First-principles data

Compound  Symmetry  Case  Functional  Remark  Result  expt.
GeBi$_{2}$Te$_{4}$  No. 166  nanosheet, 1 layer thick  r2SCAN+rVV10  -  VBM depth below vacuum 5.39 eV  -
Cr$_{2}$CN(0001) slab  No. 164  slab thickness = 8.1 Å  WC  -  magnetic moment 0.00 μ_B/atom  -
AgCdSb$_{3}$  No. 107  nanosheet, 2 layers thick  r2SCAN+SOC  doubtful  WF 4.86 eV  -
α-cristobalite SiO$_{2}$(100) slab  -  slab thickness = 7.6 Å  MACE-MPA-0 (machine-learned potential)  -  surface energy 0.52 J m⁻²  SiO2 (phase not stated): mean surface energy = 0.2577 J/m² (powder, filler surface in air, sum of dispersion and polar components, gravimetric wetting measurement)
Fe$_{5}$Ni  No. 166  -  MEAM (force field)  -  elastic constant C$_{44}$ 23.05 GPa  -
Ni2GeSi  P21/m  -  DFT-PBE  -  volume 13.1 A^3/atom  -
CdZnGeO$_{4}$  No. 51  -  DFT-HSE06  -  theoretical energy band gap 2.21 eV  -
In$_{2}$MnFeO$_{6}$  No. 187  neutral $\mathrm{Va_{In}}$ center, 30-site supercell  DFT-PBE  not the ground state  mean radial displacement of the defect's first coordination shell (positive outward) 0.305 Å; maximum host-atom displacement Δr$_{max}$ 0.383 Å  -
Nb2W2S5Se3  P3m1  Br substituting for Se (site 2 of 3), 1 in 9  PBE+D3(BJ)  -  substitution energy E$_{sub}$ -0.62 eV  -
AlGa$_{2}$N$_{3}$  No. 42  nanosheet, 2 layers thick  PBEsol0  -  electron affinity 2.43 eV  -
Zn$_{3}$TeO$_{6}$  No. 146  $\mathrm{Fe_{Zn}}$ center (site 1 of 3), 8.33% Fe-doped  DFT-HSE06  -  theoretical energy separation between the highest filled and lowest empty states 0.415 eV; M$_{tot}$ per cell 4 μ_B; max. atomic spin moment m$_{s}$ 3.457 μ_B  -
Cd3Zn3Se3TeS2  Cm  -  DFT-PBE  doubtful: it includes the strain energy of another functional's geometry  formation enthalpy -0.59 eV/atom  -
IrCo$_{3}$Si$_{4}$  No. 146  $\mathrm{Pt_{Ir}}$ center, 1-in-4 replacement  WC  doubtful: it includes the strain energy of another functional's geometry  substitution energy E$_{sub}$ 0.47 eV  -
Te$_{5}$Se(100) slab  No. 3  slab thickness = 11.6 Å  rSCAN  -  electron affinity 4.82 eV  -
HCdOCl(11$\bar{2}$0) slab  No. 186  slab thickness = 3.7 Å  DFT-PBEsol  -  VBM depth below vacuum 7.56 eV  -
Cs2AgInCl6 double perovskite  Fm-3m  Zn substituting for In, 1 in 4  mBJ  -  theoretical largest gap near E$_{F}$ 2.233 eV; theoretical energy separation between the highest filled and lowest empty states 0.000 eV  -